When CaS8Ti4 in R-3m, No. 166 is calculated with DFT (PBE), the enthalpy of formation is -1.51 eV per atom.

We ran WC on AuBa2GaO4 in P4/mmm, No. 123 (remark: doubtful: it includes the strain energy of another functional's geometry) and found that its enthalpy of formation is -1.66 eV per atom.

When Cd2HgTe4Zn in P3m1, No. 156 (P3m1 configuration, 30% heteroatomic pairs) is calculated with r2SCAN meta-GGA, the enthalpy of formation is -0.45 eV per atom.

When Al2As5Ga5P2 in R3m, No. 160 is calculated with DFT (PBE), the enthalpy of formation is -0.41 eV per atom.

When GeNb2Si7Ti6 in Pmmm, No. 47 is calculated with LAK (remark: doubtful: it includes the strain energy of another functional's geometry), the enthalpy of formation is -0.37 eV per atom.

When HfO6Pb2Zr in P4/mmm, No. 123 is calculated with LAK (remark: doubtful: it includes the strain energy of another functional's geometry), the enthalpy of formation is -2.83 eV per atom.

We ran DFT-LDA on Al2Co in Cmmm, No. 65 and found that its enthalpy of formation is -0.38 eV per atom.

When AlAuIN in R3m, No. 160 is calculated with PET-OMat-S (machine-learned potential) (remark: doubtful: it includes the strain energy of another functional's geometry), the enthalpy of formation is -0.23 eV per atom.

We ran DFT (PBEsol) on CoCu2Ti in P4mm, No. 99 and found that its enthalpy of formation is -0.12 eV per atom.

When S3SeSn2 in Cm, No. 8 (Cm configuration, 33% heteroatomic pairs) is calculated with PET-OMat-S (machine-learned potential) (remark: doubtful: it includes the strain energy of another functional's geometry), the enthalpy of formation is -0.35 eV per atom.

We ran DFT (PBEsol) on CHf2N2Ti in Pm, No. 6 and found that its enthalpy of formation is -1.67 eV per atom.

We ran DFT (PBEsol) on Hf2TiGeO8 in P2/m and found that its enthalpy of formation is -3.00 eV per atom.